Simulation summary

Ga2AlB3N2P4 in No. 8, ε_biax = +0.75% in the (001) plane / r2SCAN meta-GGA (remark: without LO-TO splitting) / highest phonon wavenumber at q = 0 (without LO–TO splitting): 904 cm-1
Sn2Ge2Te5Se3 in No. 1 / r2SCAN meta-GGA (remark: doubtful: it relaxed to a cell whose proportions differ from the given one's by over 8%) / incompressibility: 19 GPa
SrCa3Hg2Ge2 in No. 115 / MACE-MPA-0 (machine-learned potential) / Debye temperature from elastic constants: 228.2 K
MoPt2Ni in No. 123 / RPA@PBEsol (remark: doubtful: it includes the strain energy of another functional's geometry) / enthalpy of formation: -0.23 eV per atom